First-principles data

SiO2/Si(001) (model 3), Si dangling bond (backed by three Si, a centre of the Pb family) with added Br near the interface, Si side of interface 1, d = 0.9 Å; DFT-HSE06 (remark: one site in one model; the site was built around H, so may be tight; a lower structure may be missing; not checked against measurements); Eb(Br) at constant q = 0 (vs. free Br atom, Eb > 0 means bound): 3.13 eV; binding energy Eb with respect to a free Br atom (EF at the Si VBM, Eb > 0 if bound): 3.13 eV; Br detachment energy to a free atom (electron chemical potential at Si midgap, positive if bound): 3.13 eV; Br detachment energy to a free atom (electron chemical potential at the Si conduction band bottom, positive if bound): 2.85 eV